Computed values

Task: estimate the r2SCAN+rVV10 result for a short-circuited RhAl(001)/Zn0.67Mg0.33O(0001)/RhAl(001) capacitor with a wurtzite film and Rh-terminated electrodes (8 cation planes thick, ordered alloy with zigzag chains of the rarer cation, CsCl-type RhAl strained to fit the film, abrupt single-domain model, at the interface that the polarization points toward) (remark: not checked against measurements; the electrode is strained by up to 5.8%).
Answer: distance from the film's outermost cations to the electrode's first plane 2.14 Å, buckling of the electrode's first plane 0.05 Å, Bader charge of the nearer half of the electrode -2.50 e/nm², mean Bader charge of the film's outermost O -1.38 e and greatest height of the film's O beyond its outermost cations -0.60 Å

Task: estimate the r2SCAN+rVV10 result for a shorted capacitor of polar (Pca21) Hf0.5Zr0.5O2 (001) between W(110) electrodes (8 cation planes thick, ordered alloy, bcc W strained to fit the film, abrupt single-domain model, polarization counted from cubic fluorite, with Zr in place of all the outermost cations at its top interface, polarized away from the top interface, at the interface that the polarization points away from) (remark: not checked against measurements).
Answer: distance from the film's outermost cations to the electrode's first plane 2.81 Å, buckling of the electrode's first plane 0.24 Å, Bader charge of the nearer half of the electrode 3.27 e/nm², mean Bader charge of the film's outermost O -1.26 e and greatest height of the film's O beyond its outermost cations 1.51 Å